Calculations on LaAlO3 [#221] (on the lattice of LaGaO3) with DFT-HSE06 yield a calculated smallest direct gap of 4.948 eV and a median energy of the optical transitions of 9.888 eV. As measured, unstrained LaAlO3 (perovskite, R-3c) has a band gap of 5.6 eV.
With DFT-HSE06, we obtain for AgInSeS [R3m] a calculated smallest direct gap of 0.656 eV.
With DFT-HSE06, we obtain for NbVRu3Si2 [#160] a calculated smallest direct gap of 1.364 eV.
Calculations on In6TeSe2S3 [P3m1] (-1% uniaxial strain along [11-20]) with HSE06+D3 yield a calculated smallest direct gap of 0.680 eV, an energy relative to the unstrained cell of 0.590 meV/atom and a uniaxial stress, positive in tension of -0.610 GPa.
Calculations on Sn2Ta2O7 [#12] (+3% biaxial strain in the (001) plane) with DFT-r2SCAN yield a calculated smallest direct gap of 2.403 eV.
Calculations on HfTiGe2O8 [#44] (+1.5% biaxial strain in the (001) plane) with DFT-HSE06 yield a calculated smallest direct gap of 3.445 eV, an energy relative to the unstrained cell of 5.166 meV/atom and a mean in-plane stress, positive in tension of 5.347 GPa.
With GW (G0W0@HSE06), we obtain for Cs2TaOCl5 [#107] a calculated smallest direct gap of 6.179 eV.
Calculations on Cd7BeS6Se2 [P3m1] with HSEsol yield a calculated smallest direct gap of 1.535 eV.
Calculations on HRhS2 [#31] with HLE16 yield a calculated smallest direct gap of 0.474 eV.
With r2SCAN+D3(BJ), we obtain for Sr3Bi2S6 [#166] a calculated smallest direct gap of 1.414 eV.
Calculations on C2H3AuClN [#11] (at 2 GPa) with M08-SO yield a calculated smallest direct gap of 6.665 eV.
Calculations on Li3BiSe4 [#121] with DFT-PBEsol yield a calculated smallest direct gap of 0.707 eV.